Within HSE06 hybrid DFT, TiGeO₄ (space group I4̄m2) is found to have a calculated electronic band gap of 4.11 eV. Within DFT-LDA, WZrSe₂Te₂ (space group P6̄m2) is found to have a calculated electronic band gap of 0.00 eV. ZnCd₂O₃ (space group Cc) (at p = 2.5 GPa) was studied in HSE06 hybrid DFT, where its calculated electronic band gap equals 1.28 eV. Within rVV10, Cd2HgZnSe4 (space group Cm) (-0.8% biaxial strain in the (001) plane) is found to have a calculated electronic band gap of 0.00 eV.